Ta3Nb2N5 (P-6m2) was studied in HSE06, where its electronic density of states near the Fermi level (within about 0.4 eV) equals 0.033 states/eV per atom. The (100) surface of Cs2TiClBr5 (I4mm) (14.9 Å film) was studied in PET-OMat-S+D3(BJ) (machine-learned potential), where its surface energy per unit area equals 0.17 J/m^2. SnPb5SeTe2S3 (Pm) was studied in PBEsol (remark: doubtful), where its hole effective mass (harmonic mean over directions) equals 0.128 m₀. A neutral manganese vacancy (V(Mn)) in Mn6N (C2/m) (28-atom simulation cell, Mn-rich chemical potentials) was studied in PBEsol (remark: doubtful: the cells may be in different spin or electronic states, so their differences needn't come from the stated change), where its energy of formation equals 2.42 eV. Measurements on undoped TeZn (cubic, F-43m) find a band gap of 2.26 eV (300 K). Within HSE06, a tungsten-for-zinc substitution (W(Zn)) in sphalerite TeZn (1/16 substitution) is found to have a calculated widest DOS gap near the Fermi level E_F of 1.168 eV and a calculated HOMO-LUMO gap of 1.168 eV. Ag2Cr2O7 (P-1) was studied in WC, where its calculated widest DOS gap near the Fermi level E_F equals 1.417 eV and its calculated HOMO-LUMO gap equals 1.417 eV. Br substituting for S in Pt2SSeTe2 (P-3m1) (1 in 6) was studied in rev-vdW-DF2, where its substitution energy E_sub equals 0.41 eV. an As2BaCaZn(110) slab (Cmc21) (t_film = 8.4 Å) was studied in PBEsol, where its CBM depth below vacuum equals 1.91 eV. A neutral Cu vacancy (site 2 of 2) in PtCuAl (P-3m1) (36-atom cell, from the pure elements) was studied in HSE06 (remark: doubtful: it includes the strain energy of another functional's geometry), where its energy of formation equals 0.14 eV. As8Cd3Si4Zn (C2) was studied in PBEsol, where its formation energy per atom equals -0.10 eV per atom. Within HSE06, a Pd3Ti5(110) slab (P4/mmm) (t_film = 10.2 Å) is found to have a workfunction of 4.07 eV. Within PBEsol, a cobalt-for-palladium substitution (Co(Pd)) in AgGe2PdSr (I-4m2) (1/5 substitution) is found to have a substitution energy E_sub of 1.21 eV. Within r2SCAN, Au3V (P63/mmc) (remark: not the ground state) is found to have an electronic density of states near the Fermi level (within about 0.2 eV) of 0.859 states/eV per atom, a spin polarisation near the Fermi level of 45.05 % and a highest spin magnetic moment among all atomic sites of 2.471 μB. BaNi2O6Sr (P-6m2) was studied in PBEsol+U, where its average volume per atom equals 12.0 Å3/atom. A neutral niobium vacancy (V(Nb)) (site 1 of 2) in CGaNb2 (R3m) (28-atom cell, μ_i = μ_i(pure element)) was studied in MS-PBEl (remark: doubtful: it includes the strain energy of another functional's geometry), where its energy of formation equals 3.68 eV. Within r2SCAN+SOC, Cd substituting for Al in Nb2AlC MAX phase (P63/mmc) (25% Cd) is found to have an electronic density of states near the Fermi level (within about 0.4 eV) of 0.397 states/eV per atom.